Simulation summary

According to DFT (PBE), Al<sub>5</sub>GaAs<sub>4</sub>Sb<sub>2</sub> (space group P1, no. 1) has a hole mass (harmonic mean over directions) of 0.173 m_e and an energy of mixing from Ga3As2Sb and Al3As2Sb in the Imm2 structure of 3.367 meV/atom.